We ran AM05 on NbCoSi in F-43m and found that its hole mass (harmonic mean over directions) is 0.539 m_e, its shear modulus (Hill average) is 115.7 GPa, its Young's modulus (Hill average) is 293.0 GPa, its elastic constant C11 is 366.8 GPa and its elastic constant C12 is 129.9 GPa.
We ran DFT-PBEsol on In$_{2}$CN$_{2}$O$_{2}$ in P6$_{3}$/mmc and found that its bulk modulus is 141 GPa.
When Mo$_{2}$ZnC in P$\bar{6}$m2 is calculated with DFT-r2SCAN, the formation energy is 0.04 eV/atom.
We ran DFT-r2SCAN on Pt$_{2}$Ge in P$\bar{6}$2m (on the lattice of Ni2Ge) and found that its phonon-limited resistivity at 300 K is 9.5 μΩ cm.
We ran CHGNet 0.3.0 (machine-learned potential) on L12 Mn$_{3}$Ge (+2.4% uniaxial strain along [001]) and found that its lowest optical phonon at the zone centre (negative if imaginary) is -41.03 cm⁻¹.
When Ti$_{2}$NiAl$_{8}$ in P4/mmm is calculated with DFT-r2SCAN, the phonon-limited resistivity at 300 K is 27.1 μΩ cm.
When MgSb$_{2}$ in I4$_{1}$22 is calculated with SevenNet-0 (machine-learned potential), the elastic constant C11 is 30.53 GPa, the elastic constant C12 is 30.34 GPa, the elastic constant C13 is 20.90 GPa, the elastic constant C33 is 27.24 GPa, the elastic constant C44 is -0.44 GPa and the highest zone-centre vibration of the computed cell is 215.1 cm⁻¹.
We ran MS2 on HfPt$_{3}$B in Pm$\bar{3}$m and found that its volume is 14.9 Å³/atom.
When Pt2Ni2GeSi in P4mm is calculated with optPBE-vdW, the calculated band gap is 0.00 eV.
When YScO$_{2}$S in P4mm is calculated with PET-OMat-S (machine-learned potential), the volume is 17.3 Å³/atom.
When V$_{2}$Ru$_{5}$Ir in Amm2 is calculated with optB86b-vdW, the density of states within about 0.2 eV of the Fermi level is 1.340 states/eV per atom.
We ran DFT-PBEsol on CrPb$_{4}$ in Im$\bar{3}$m (remark: not the ground state) and found that its bulk modulus is 47 GPa.
We ran rSCAN on GaAl2P2Sb in I-4m2 (remark: doubtful) and found that its hole mass (harmonic mean over directions) is 0.249 m_e.
We ran PBEsol+D3(BJ) on cinnabar-type HgSe in P3221 (-1.5% biaxial strain in the (11-20) plane) and found that its energy relative to the unstrained cell is 2.995 meV/atom and its mean in-plane stress, positive in tension is -1.246 GPa.
When MgTlInCl$_{4}$ in Cm is calculated with DFT-PBEsol, the mean electronic relative permittivity is 4.294 and the long-wavelength refractive index (mean over directions) is 2.072.
We ran DFT-r2SCAN on WMoPt$_{4}$ in P4/mmm and found that its volume is 15.3 Å³/atom.